Simulation summary

HISS+SOC run on HgAsP(11-20) surface (R3m, rhombohedral), 3.5 Å thick film (remark: doubtful: it includes the strain energy of another functional's geometry) finished: surface energy σ = 0.42 J/m²
HSE06 hybrid DFT run on ScIn3S6 (R3, rhombohedral), arsenic at the sulfur position (AsS) (site 2 of 2), 1 in every 18 substituted (remark: doubtful: it includes the strain energy of another functional's geometry) finished: energy of substitution = 2.32 eV
r2SCAN meta-GGA run on SrVCoP2(100) surface (I-4m2, tetragonal), 7.6 Å thick film (remark: doubtful) finished: vacuum work function = 3.77 eV
r²SCAN+SOC run on Ta2NbWC3(11-20) surface (R3m, rhombohedral), 6.2 Å thick film finished: vacuum work function = 3.94 eV